Computed values

Q: What does HSE06 give for a neutral iron antisite on the strontium site in cubic perovskite SrFeO3 in Pm-3m (35-atom cell, from the pure elements) (remark: doubtful: it includes the strain energy of another functional's geometry)?
A: The formation energy E_f is 4.33 eV.

Task: estimate the r²SCAN result for Ba4AgZn in P4/mmm.
Answer: unit cell dimension a 4.147 angstrom and lattice parameter c 15.24 angstrom

Task: estimate the HSE12s result for a (0001) surface slab of CrAl3 (about 9 Å thick).
Answer: calculated energy band gap 0.00 eV

Task: estimate the MS-B86bl result for a (101)-oriented surface of LuPb2 in I4/mmm (14.5 Å film).
Answer: DOS within ~0.2 eV of EF 0.740 states/eV per atom

Task: estimate the HSE06 result for Zr6FeAs2 in P31m.
Answer: DOS within ~0.4 eV of EF 0.651 states/eV per atom

Q: What does r2SCAN+rVV10 give for ordered Hf0.5Zr3Ti2.5FeSe2 in Cm?
A: The cell volume per atom is 17.6 Å3/atom.

Q: What does mBEEF give for zinc substituting for gallium in chalcopyrite CuGaS2 (1 in 8) (remark: doubtful: it includes the strain energy of another functional's geometry)?
A: The ΔE_sub is 0.39 eV.

Q: What does r²SCAN give for lutetium substituting for scandium (12-fold site) in Y2Sc2O in P4/mmm (1 in 12)?
A: The unit cell dimension a is 5.109 angstrom, the lattice parameter c is 4.221 angstrom, the average distance from the dopant site to its 12 nearest neighbors is 3.429 angstrom and the lattice volume change on a per-atom basis is 0.555 %.

Task: estimate the PBEsol result for bismuth substituting for zinc in KZnB3O6 in P-1 (1 in 4).
Answer: ΔE_sub 2.61 eV

Q: What does r2SCAN+D3(BJ) give for a neutral Te vacancy (site 2 of 3) in TiPtSTe3 in P3m1 (24-atom cell)?
A: The DOS within ~0.4 eV of EF is 0.573 states/eV per atom, the spin polarisation of the electronic states near the Fermi level is 20.90 %, the net spin magnetization integrated over the cell is 0.558 μ_B and the maximum atom-resolved spin moment is 0.324 μ_B.

Q: What does rVV10 give for cadmium substituting for antimony in Sn2InSbTe5 in P21 (1 in 4)?
A: The ΔE_sub is 0.15 eV.

Q: What does PBEsol+SOC give for the (001) surface of Pd2Ni in I4/mmm (16.3 Å film)?
A: The calculated energy band gap is 0.00 eV.

Task: estimate the r²SCAN result for a (10-10)-oriented surface of AuCoS2 in R-3m (4.8 Å film) (remark: doubtful).
Answer: electron work function 5.57 eV

Q: What does r²SCAN give for a (11-20)-oriented surface of RbZnP in P-6m2 (12.2 Å film)?
A: The IP is 3.56 eV.

Task: estimate the vdW-DF-C09 result for iridium substituting for zinc (site 2 of 3) in Zn3Mo2O9 in P21/m (1 in 6).
Answer: net spin magnetization integrated over the cell 1 μ_B and maximum atom-resolved spin moment 0.731 μ_B

Task: estimate the PBEsol result for ordered ZnSe0.2Te0.8 in Cm.
Answer: hole conductivity effective mass (directional harmonic mean) 0.198 m₀

Task: estimate the HSE06 result for TaFe4Cd in F-43m.
Answer: DOS within ~0.4 eV of EF 0.542 states/eV per atom, spin polarisation of the electronic states near the Fermi level -39.87 % and maximum atom-resolved spin moment 2.783 μ_B

Task: estimate the PET-OMat-S (machine-learned potential) result for B5PAs2Sb2 in Imm2.
Answer: lowest optical phonon frequency at Γ (imaginary shown as negative) 96.49 cm-1

Task: estimate the PBEsol result for Ga substituting for Pt (next to 6 Te) in Pt2Te3 in R-3m (25% Ga).
Answer: DOS within ~0.4 eV of EF 0.427 states/eV per atom

Task: estimate the r²SCAN result for Co substituting for Ru in ScHfRuNi in F-43m (1 in 8).
Answer: ΔE_sub 1.06 eV

Q: What does r²SCAN give for a neutral gold vacancy defect (site 1 of 2) in ZrAu3 in Pmmn (32-atom cell)?
A: The DOS within ~0.4 eV of EF is 0.450 states/eV per atom.

Task: estimate the PBEsol result for a (001)-oriented surface of BaCuSn2 in Cmcm (4.6 Å film).
Answer: DOS within ~0.2 eV of EF 0.692 states/eV per atom

Q: What does PBEsol give for Sr2PdAg in P21/m?
A: The cell volume per atom is 28.1 Å3/atom.

Q: What does r2SCAN+rVV10 give for Ca2NiSn2 in C2/m?
A: The DOS within ~0.4 eV of EF is 0.501 states/eV per atom.